DFT results

Compound & Method & Areal energy density of the interface [J m⁻²] \\
\hline
Ti/AlGaSb2(110) & r2SCAN & -0.200 \\
Y/InP(110) & r2SCAN & -4.67 \\
Ru/Si(001) & r2SCAN & -0.498 \\
ZrGe2/GaP(001) & r2SCAN & 0.349 \\